Calculated properties

At the r2SCAN with HSE06 band edges level, Ta2B on InGaAs2(001) (remark: this method failed its lab check) shows an electron barrier height of -0.02 eV and a hole barrier height of 0.54 eV.

According to r2SCAN+rVV10 with HSE06 band edges, Pm-3m FeNi3(111) on R-3 NiTiO3(0001) (remark: this method failed a lab check: a barrier's change between two metals on one substrate) has an electron barrier height of 1.17 eV and a hole barrier height of 3.00 eV.

According to r2SCAN+rVV10, P63mc MoN(10-10) on F-43m ZnS(110) (remark: this method failed a lab check: work of separation) has a work per unit area to separate the interface into two free surfaces of 1.65 J m-2.

At the r2SCAN+rVV10 level, tetragonal strontium peroxide (001) with a cubic lanthanum monotelluride (100) overlayer (remark: this method failed a lab check: work of separation) shows a work per unit area to separate the interface into two free surfaces of 3.31 J m-2.

According to r2SCAN+rVV10, TiN(001) on C-ended WC(0001) (tungsten carbide structure) has a reversible work per unit area to separate the interface into two free surfaces of 4.24 J m-2, an interfacial work of adhesion (bounded above by 2γ of the metal) of 3.56 J m-2, a Young–Dupré contact angle of 0 ° and a metal–substrate distance of 1.91 Å.

According to r2SCAN+rVV10, the silver(111)–single-layer tungsten diselenide interface has a work of adhesion W_adh for rigid separation of 0.624 J m-2, an interlayer spacing at the contact of 2.848 Å, a WF of the contact of 4.564 eV and a vacuum level shift on adding the 2D layer of -0.547 eV.

At the r2SCAN+rVV10 with HSE06 band edges level, the orthorhombic Ru2Si(100)/rhombohedral alumina(0001) interface (remark: this method failed a lab check: a barrier's change between two metals on one substrate) shows an electron barrier height of 4.39 eV and a hole barrier height of 3.80 eV.

At the r2SCAN+rVV10 with HSE06 band edges level, the orthorhombic silver selenate (001)/cubic Na3OCl(100) heterojunction shows a valence band lineup (Ag2SeO4 measured from Na3OCl) of -0.27 eV and a conduction band lineup (Ag2SeO4 measured from Na3OCl) of -1.90 eV.

At the r2SCAN+rVV10 level, I-4 Cu2ZnSnSe4(100) on F-43m AlAs(100) shows a work per unit area to separate the interface into two free surfaces of 2.42 J m-2, a shortest interatomic distance across the interface of 2.35 Å and an interface dipole of -0.14 eV.

At the r2SCAN+rVV10 level, Pm-3n V3Si(100) on Imm2 Cu2SnTe3(010) shows a work per unit area to separate the interface into two free surfaces of 2.41 J m-2, a shortest interatomic distance across the interface of 2.38 Å and a contact potential V_c of -0.82 eV.

According to r2SCAN+rVV10 with HSE06 band edges, the cubic indium phosphide (110)/tetragonal AlGaAs2(112) [zincblende (110)] heterojunction, lattice match 2 (remark: not checked against measurements) has a valence band lineup (InP measured from AlGaAs2) of -0.15 eV and a conduction band lineup (InP measured from AlGaAs2) of -0.51 eV.

According to DFT (r2SCAN), amorphous SiO2/largely crystalline HfO2 with an oxide layer of 50% Ce and 50% Te (remark: a learned potential made the glass) has a shift in threshold voltage of -0.607 V, an increase in stack thickness of 3.345 Å and a formation energy E_f per cation (crystalline oxide reference) of 0.174 eV.

At the r2SCAN+rVV10 with HSE06 band edges level, the tetragonal calcium molybdate (001)/orthorhombic Gd3NbO7(010) heterojunction (remark: 4f levels left out) shows a valence band lineup (CaMoO4 measured from Gd3NbO7) of -1.99 eV and a conduction band lineup (CaMoO4 measured from Gd3NbO7) of -1.43 eV.

According to r2SCAN+rVV10, orthorhombic GeAsSe(001) with a cubic copper(100) overlayer has a shortest interatomic distance across the interface of 2.41 Å and an interface dipole of -0.06 eV.

According to r2SCAN with hybrid band edges, the gallium nitride/a-Sc0.9Nd0.1O1.5 interface (remark: a learned potential made the glass; 4f levels left out) has a valence band lineup (GaN measured from Sc0.9Nd0.1O1.5) of 0.856 eV.

According to r2SCAN+rVV10, silicon carbide (110) (F-43m) with an orthorhombic tantalum monoboride (010) overlayer has a shortest interatomic distance across the interface of 2.11 Å and an interface dipole of -0.65 eV.